Computed values

Task: estimate the scalar-relativistic ωB97M-V result for a pair of neutral As and Mo atoms in vacuum (lowest electronic state found, classical scattering, repulsive part of the potential, vs. center-of-mass energy) (remark: not checked against measurements).
Answer: momentum-transfer cross section at 100 eV 4.50 Å², momentum-transfer cross section at 300 eV 2.80 Å², momentum-transfer cross section at 1000 eV 1.49 Å² and momentum-transfer cross section at 3000 eV 0.803 Å²

Q: What does scalar-relativistic CCSD(T) give for an isolated pair of neutral Mg and Sb atoms (lowest electronic state found, classical scattering by the repulsive part of the potential, by centre-of-mass energy) (remark: not checked against measurements; less sure, as one determinant describes the pair poorly)?
A: The momentum-transfer cross section at 100 eV is 3.80 Å², the momentum-transfer cross section at 300 eV is 2.28 Å² and the momentum-transfer cross section at 1000 eV is 1.14 Å².

Q: What does scalar-relativistic MP2 give for a pair of neutral Sr and Cs atoms in vacuum (lowest electronic state found, classical scattering, repulsive part of the potential, vs. center-of-mass energy) (remark: not checked against measurements)?
A: The momentum-transfer cross section at 100 eV is 6.23 Å², the momentum-transfer cross section at 300 eV is 3.68 Å² and the momentum-transfer cross section at 1000 eV is 1.92 Å².

Q: What does scalar-relativistic Hartree-Fock give for an isolated pair of neutral P and Au atoms (lowest electronic state found, classical scattering by the repulsive part of the potential, by centre-of-mass energy) (remark: not checked against measurements)?
A: The momentum-transfer cross section at 100 eV is 4.08 Å², the momentum-transfer cross section at 300 eV is 2.58 Å², the momentum-transfer cross section at 1000 eV is 1.38 Å² and the momentum-transfer cross section at 3000 eV is 0.697 Å².